Simulation summary

Compound	Case	Functional	Remark	Result
AlN(0001), with OH on three in four of the top Al atoms and H2O on the rest	band of the Al-O stretch of OH2 bonded to Al (mixed with the motion of the slab's own bonds; 3 modes per cell), 1.0 nm² cell	r2SCAN+rVV10	the slab has an unscreened polarization field; noisy force constants	harmonic wavenumber of the band's lowest mode 599 cm-1; harmonic wavenumber of the band's highest mode 608 cm-1; harmonic wavenumber (as seen by a field normal to the surface) 607 cm-1; harmonic wavenumber (as seen by a field parallel to the surface) 602 cm-1
otherwise H-covered Si(001)-2×1	band of the antisymmetric deformation of SiH3 bonded to Si (2 modes per cell) at the reacting site after the step Si2H6(g) → SiH3* + SiH3* (at the two atoms of one dimer (bare Si and bare C)), 2.4 nm² cell	r2SCAN+rVV10	the product may have lower forms	harmonic wavenumber of the band's lowest mode 927 cm-1; harmonic wavenumber of the band's highest mode 936 cm-1
bare Mo(110)	band of the antisymmetric deformation of CH3 bonded to N (the lower in wavenumber of 2 such; 2 modes per cell) at the reacting site before the step NMe2* → MeN=CH2* + H* (earlier: NMe2 is adsorbed alone), 1.1 nm² cell	r2SCAN+rVV10	such values missed their lab check in r2SCAN+rVV10	harmonic wavenumber of the band's lowest mode 1374 cm-1; harmonic wavenumber of the band's highest mode 1390 cm-1
uncovered rutile SnO2(110) slab	band of the Sn-O stretch of O bonded to Mo and two Sn (3 modes per cell) at the reacting site after the step MoO2Cl2 → MoO2Cl* + Cl*, 1.3 nm² supercell	r2SCAN+rVV10	such values missed their lab check in r2SCAN+rVV10; the product may have lower forms; less sure, as it couples to atoms that were held	harmonic wavenumber of the band's lowest mode 454 cm-1; harmonic wavenumber of the band's highest mode 517 cm-1; harmonic wavenumber (as seen by a field normal to the surface) 498 cm-1; harmonic wavenumber (as seen by a field parallel to the surface) 484 cm-1
hydroxylated (101) face of α-cristobalite SiO2 with 4.9 OH nm⁻² present as single silanols	band of the bend of CH bonded to two C and Hf (mixed with the Si-O stretch of OH bonded to Si; the 5th highest in wavenumber of 6 such; 5 modes per cell) at the reacting site after the step O-H* + HfCp2Cl2 → O-Hf(C5H5)2Cl* + HCl, 1.6 nm² supercell	r2SCAN+rVV10	such values missed their lab check in r2SCAN+rVV10; the product may have lower forms	harmonic wavenumber of the band's lowest mode 920 cm-1; harmonic wavenumber of the band's highest mode 966 cm-1; harmonic wavenumber (as seen by a field normal to the surface) 923 cm-1; harmonic wavenumber (as seen by a field parallel to the surface) 951 cm-1
β-phase Si3N4 (0001) surface with areal densities of 6.0 NH2/nm² and 6.0 NH/nm²	band of the rock of NH2 bonded to Si (mixed with the Si-N stretch of NH2 bonded to Si; the higher in wavenumber of 2 such; 4 modes per cell) at the reacting site after the step N-H* + MoF6 → N-MoF5* + HF, 1.5 nm² supercell	r2SCAN+rVV10	such values missed their lab check in r2SCAN+rVV10; other bonds also changed, which the equation doesn't show; the product may have lower forms	harmonic wavenumber of the band's lowest mode 877 cm-1; harmonic wavenumber of the band's highest mode 907 cm-1
bare (111)-oriented Ir	band of the rock of CH3 bonded to C (mixed with the bend of CH bonded to two C and Ru; 2 modes per cell) at the reacting site after the step Ru(EtCp)2 → C14H17Ru* + H* (Ru(EtCp)2 dissociates at a C-H bond of an ethyl's CH3), 1.0 nm² supercell	r2SCAN+rVV10	such values missed their lab check in r2SCAN+rVV10; the product may have lower forms	harmonic wavenumber of the band's lowest mode 1054 cm-1; harmonic wavenumber of the band's highest mode 1070 cm-1
hydroxylated alpha-Al2O3 (0001) carrying 15.3 × 10¹⁴ bridging OH/cm²	band of the bend of OH bonded to two Al (mixed with the rock of CH3 bonded to Si; the 3rd highest in wavenumber of 3 such; 3 modes per cell) at the reacting site before the step O-SiMe3* + AlMe3 → O-AlMe2* + SiMe4 (earlier: SiMe3(NMe2) binds at O-H and loses NMe2 as HNMe2), 1.4 nm² supercell	r2SCAN+rVV10	such values missed their lab check in r2SCAN+rVV10	harmonic wavenumber of the band's lowest mode 824 cm-1; harmonic wavenumber of the band's highest mode 860 cm-1; harmonic wavenumber (as seen by a field normal to the surface) 857 cm-1; harmonic wavenumber (as seen by a field parallel to the surface) 832 cm-1
Ge(100)-(2×1) with 0.5 ML SH and 0.5 ML H (one of each on every dimer, SH all on one side of the row)	band of the bend of GeH bonded to three Ge (2 modes per cell) at the reacting site after the step S-H* + MoO2Cl2 → S-MoO2Cl* + HCl, 1.3 nm² supercell	r2SCAN+rVV10	the product may have lower forms	harmonic wavenumber of the band's lowest mode 546 cm-1; harmonic wavenumber of the band's highest mode 570 cm-1
Si0.5Ge0.5(100) with OH at each dimer's Si site and H at its Ge site, arranged on alternate sides of the dimer row	band of the O-H stretch of OH bonded to Si (3 modes per cell) at the reacting site before the step O-H* + SiMe3(NMe2) → O-SiMe3* + HNMe2, 1.2 nm² supercell	r2SCAN+rVV10	one random arrangement of the alloy	harmonic wavenumber of the band's lowest mode 3798 cm-1; harmonic wavenumber of the band's highest mode 3805 cm-1
bare (111)-oriented Rh	band of the antisymmetric C-H stretch of CH3 bonded to Al and Rh (2 modes per cell) at the reacting site after the step AlMe3 → AlMe2* + Me*, 1.0 nm² supercell	r2SCAN+rVV10	such values missed their lab check in r2SCAN+rVV10; the product may have lower forms	harmonic wavenumber of the band's lowest mode 3004 cm-1; harmonic wavenumber of the band's highest mode 3038 cm-1
a-InGaZnO4 (6.9 OH/nm²)	band of the antisymmetric deformation of CH3 bonded to C (6 modes per cell) at the reacting site after the step O-H* + Si(OEt)4 → O-Si(OEt)3* + EtOH, 1.2 nm² supercell	r2SCAN+rVV10	such values missed their lab check in r2SCAN+rVV10; one small patch, and a learned potential made the glass; the product may have lower forms	harmonic wavenumber of the band's lowest mode 1464 cm-1; harmonic wavenumber of the band's highest mode 1481 cm-1
hydroxylated monoclinic HfO2(-111) slab carrying 2.3 bridging and 2.3 terminal OH groups per square nanometer	band of the Hf-O stretch of O bonded to Hf and Mo (mixed with the skeletal bend at Mo bonded to five O; the lower in wavenumber of 2 such; 3 modes per cell) at the reacting site after the step O-MoO2Cl* + H2O → O-MoO2(OH)* + HCl (earlier: MoO2Cl2 binds at O-H and loses Cl as HCl), 1.3 nm² supercell	r2SCAN+rVV10	such values missed their lab check in r2SCAN+rVV10; the product may have lower forms; less sure, as it couples to atoms that were held	harmonic wavenumber of the band's lowest mode 345 cm-1; harmonic wavenumber of the band's highest mode 392 cm-1
β-Ga2O3(010) with no adsorbed species	band of the antisymmetric C-H stretch of CH3 bonded to Si (4 modes per cell) at the reacting site after the step SiMe3(NMe2) → SiMe3* + NMe2*, 1.4 nm² supercell	r2SCAN+rVV10	such values missed their lab check in r2SCAN+rVV10; the product may have lower forms	harmonic wavenumber of the band's lowest mode 3075 cm-1; harmonic wavenumber of the band's highest mode 3088 cm-1; harmonic wavenumber (as seen by a field normal to the surface) 3083 cm-1; harmonic wavenumber (as seen by a field parallel to the surface) 3078 cm-1
bare Al(111)	band of the symmetric C-H stretch of CH2 bonded to C and Ru (2 modes per cell) at the reacting site after the step Ru(dmbd)(CO)3 → Ru(dmbd)(CO)2* + CO* (dmbd = 2,3-dimethylbutadiene), 1.1 nm² cell	r2SCAN+rVV10	such values missed their lab check in r2SCAN+rVV10; the product may have lower forms	harmonic wavenumber of the band's lowest mode 3085 cm-1; harmonic wavenumber of the band's highest mode 3107 cm-1